Q: What does HSE06 give for Ti₂RuNi₂Si₅ [#99]?
A: The electronic DOS in a window of about ±0.4 eV centered on the Fermi energy is 0.306 states/eV per atom.